Simulation summary

crystal, case, theory, remark, change in standard Gibbs free energy at 25 °C [kJ mol⁻¹]
"the aqueous conversion of [Zn(C6H6NO6)(H2O)2]⁻ (octahedral, singlet, ligand bound by 1 amine N and 3 carboxyl O) to [Zn(C6H6NO6)(H2O)]⁻ (trigonal bipyramidal, singlet, ligand bound by 1 amine N and 3 carboxyl O)", "balanced by liquid water; ligand, in any protonation state: nitrilotriacetate", ωB97M-V/SMD//B3LYP-D4 with 12 explicit outer waters and a learned potential's vibrations, not checked against measurements; unsure by about 10 kJ/mol, 11.0
"aqueous conversion of [WO(C6H6O7)(OH)(H2O)] (distorted octahedral, doublet, ligand bound by 1 alcohol OH and 2 carboxyl O, protonated at carboxyl O and coordinated alcohol O) to [W(C6H6O7)(OH)3(H2O)] (octahedral, doublet, ligand bound by 1 alcohol O and 1 carboxyl O, protonated at carboxyl O ×2)", "balanced by liquid water; ligand, in any protonation state: citrate", LC-ωPBE-D3(BJ)/SMD//B3LYP-D4 with no outer waters, not checked against measurements, 14.3
"aqueous conversion of [WO(C2HO4)(C2O4)2(H2O)]⁻ (pentagonal bipyramidal, singlet, ligand bound by 5 carboxyl O, protonated at carboxyl O) to [WO2(C2HO4)(C2H2O4)(C2O4)]⁻ (octahedral, singlet, ligand bound by 4 carboxyl O, protonated at carboxyl O ×3)", "balanced by liquid water; ligand, in any protonation state: oxalate", ωB97M-V/SMD//B3LYP-D4 with no outer waters, not checked against measurements, -1.5
"aqueous conversion of [Ni(HO2)(H2O2)(O2)(H2O)3] (octahedral, quartet, ligand bound by 2 O and 1 OH, protonated at O ×2 and coordinated O) to [Ni(HO2)(H2O2)(O2)(H2O)2] (octahedral, doublet, ligand bound by 3 O and 1 OH, protonated at O ×2 and coordinated O)", "balanced by liquid water; ligand, in any protonation state: peroxide", PBE0-D3(BJ)/SMD//B3LYP-D4 with no outer waters, "not checked against measurements; a ligand is largely a radical, so the oxidation state is only formal", 18.8
"aqueous conversion of [Cu(NH3)5(H2O)]³⁺ (octahedral, triplet) to [Cu(NH3)5(H2O)]³⁺ (octahedral, singlet)", -, PBE0-D3(BJ)/SMD//B3LYP-D4 with no outer waters, not checked against measurements, 11.6
"aqueous conversion of [Ba(NO3)(H2O)8]⁺ (capped square antiprismatic, singlet, ligand bound by 1 O) to [Ba(NO3)(H2O)7]⁺ (capped square antiprismatic, singlet, ligand bound by 2 O)", "balanced by liquid water; ligand, in any protonation state: nitrate", PBE0-D3(BJ)/SMD//B3LYP-D4 with no outer waters, not checked against measurements, -13.5
"aqueous conversion of [Zr(HPO4)(OH)(H2O)4]⁺ (pentagonal bipyramidal, singlet, ligand bound by 2 phosphoryl O, protonated at phosphoryl O) to [Zr(H2PO4)(OH)2(H2O)3]⁺ (octahedral, singlet, ligand bound by 1 phosphoryl O, protonated at phosphoryl O ×2)", "balanced by liquid water; ligand, in any protonation state: phosphate", PBE0-D3(BJ)/SMD//B3LYP-D4 with no outer waters, not checked against measurements, 7.3
"aqueous conversion of [Pb(SO4)(OH)(H2O)]⁻ (distorted trigonal pyramidal, singlet, ligand bound by 1 sulfuryl O) to [Pb(SO4)(OH)]⁻ (trigonal pyramidal, singlet, ligand bound by 2 sulfuryl O)", "balanced by liquid water; ligand, in any protonation state: sulfate", PBE0-D3(BJ)/SMD//B3LYP-D4 with no outer waters, not checked against measurements, -2.3